Computed values

- τ-Co20Al3B6: DFT-r2SCAN (remark: metallic, and in good metals electrons carry most of the heat) electronic thermal conductivity by Wiedemann Franz at 300 K (PBEsol) 11 W/(m K), bulk over shear modulus 2.05, longitudinal sound speed 6.86 km/s, transverse sound speed 3.73 km/s, mean sound speed 4.16 km/s, Debye temperature 580 K, minimum lattice thermal conductivity 1.8 W/(m K)
- BaYF5 (C2/c): DFT-r2SCAN energy of formation -4.25 eV/atom